[DFT-HSE06] BeGa2O4 (Pnma, orthorhombic): computed energy band gap = 4.75 eV
[r2SCAN+U] Ni2(SO4)3 (R-3, rhombohedral): net magnetic moment μ = 0.00 Bohr magnetons per atom
[the Bethe-Salpeter equation for an X-ray absorption spectrum (on r2SCAN's bands)] Ga3OBr5 (P-1, triclinic), element: O: BSE absorption cross-section at the first O K-edge peak = 2.80 Mb
[DFT-r2SCAN] Li2PtGe (F-43m): B0 = 99 GPa
[DFT-r2SCAN] TaBeB (P63/mmc, hexagonal): heat of formation = -0.71 eV/atom
[DFT-r2SCAN] Pd4ZnAl3 (R3, rhombohedral): B0 = 161 GPa
[r2SCAN, for the best-conducting or the mean polarisation] Na4Li2GeSbS2 (P42/mcm, tetragonal): first plasmon energy Ep (best-conducting or mean polarisation) = 3.07 eV
[r2SCAN+U] CuO (Pbam): largest atomic magnetic moment = 0.64 Bohr magnetons, saturation magnetization = 0.00 T, FM stabilisation energy against the most favourable competing order = -47 meV per magnetic atom [measured: CuO (phase not stated): ordered moment = 0.68 μB (for Cu, very low temperature)]
[DFT-r2SCAN] Y2Zn17 (0001) surface (R-3m, rhombohedral): surface energy per unit area = 1.17 J/m2
[a fit to the RPA's screening (on r2SCAN's bands)] Sb2Se5 (Ama2, orthorhombic): inverse screening length = 1.16 Å⁻¹
[DFT-r2SCAN] RaBa2PbTe4 (Cmmm): ρ = 5.93 g/cc, energy relative to competing phases = 26 meV/atom, energy of cohesion = 3.84 eV/atom
[DFT-r2SCAN] CoGe (P6/mmm, hexagonal): B0 = 178 GPa
[r2SCAN+rVV10] ordered K0.5Na0.5SbSe2 (P1, triclinic): computed energy band gap = 1.29 eV
[DFT-HSE06] CaAs2O6 (P-31m, trigonal): average volume per atom = 11.5 A^3/atom
[HSE06, on the structure from r2SCAN, of the electrons alone, at long wavelengths] GdBiFe2O6 (Pm, monoclinic): optical birefringence from the HSE06 hybrid functional = 0.128, refractive index n (HSE06) = 2.375
[G0W0@r2SCAN, with spin-orbit coupling where it matters, averaged at 300 K, over all directions] TlBa2NbO6 (Fm-3m): average electron effective mass me* from G0W0 = 0.32 m_0
[r2SCAN+rVV10] IrTe2 (P-3m1), (0001) surface: surface energy per unit area = 0.41 J/m2
[DFT-r2SCAN] LaYGa2O6 (R3, rhombohedral): hydrostatic piezoelectric strain constant = 13.1 pC/N, algebraically smallest principal piezoelectric strain constant under a polar-axis field = -1.3 pC/N, max. piezoelectric shear coefficient d_shear = 12.5 pC/N, largest squared coupling factor of the thickness-shear mode = 6.2 %
[HSE06 with spin-orbit coupling where it matters, over all directions] HgPt2Se2S2 (P2/m), carriers: electrons: average electron effective mass = 0.57 m_0
[DFT-r2SCAN] LaBi3Te6 (10-1) surface (C2/m, monoclinic): surface energy per unit area = 0.23 J/m2
[DFT-PBEsol] Li5Ge4 (Amm2, orthorhombic): ρ = 3.84 g/cc, electronic DOS g(EF) = 0.30 per eV per atom
[DFT-r2SCAN] ScCoSb (F-43m, cubic): ρ = 6.60 g/cc, energy relative to competing phases = 129 meV/atom, energy of cohesion = 4.38 eV/atom, electronic DOS g(EF) = 1.05 per eV per atom
[r2SCAN, from the optical spectrum] InSn (I41md, tetragonal): free-carrier plasma frequency ωp = 7.75 eV
[DFT-r2SCAN] Mg2SbN (10-10) surface (P63/mmc, hexagonal): work function = 3.90 eV
[DFT-r2SCAN] Ge4SiO4Se6 (I-4, tetragonal): heat of formation = -1.10 eV/atom
[DFT-r2SCAN] CaMg5Ta2O2N6 (P4bm, tetragonal) (remark: without LO-TO splitting): highest phonon wavenumber at q = 0 (without LO–TO splitting) = 788 cm^-1
[r2SCAN, from the optical spectrum] Pd5ZnS (P4/mmm, tetragonal): free-carrier plasma frequency ωp = 2.87 eV
[r2SCAN+rVV10] Nd3ScBi5 (21-30) surface (P63/mcm, hexagonal): surface energy per unit area = 0.82 J/m2
[DFT-r2SCAN] GaAlO3 (Pna21, orthorhombic): B0 = 213 GPa
[r2SCAN+rVV10] MoTeSe (Pm, monoclinic): modulus of rigidity = 27 GPa, tensile modulus = 66 GPa
[DFT-r2SCAN] CuAuWTe4 (P-42c): ρ = 7.46 g/cc, energy relative to competing phases = 47 meV/atom, energy of cohesion = 3.54 eV/atom
[phonons alone in PBEsol, with the spins held in order, at 300 K] FeNi2 (I41/amd, tetragonal): phonon-limited electron mean free path at 300 K = 65.4 nm, resistivity due to electron-phonon scattering at 300 K = 2.33 μΩ·cm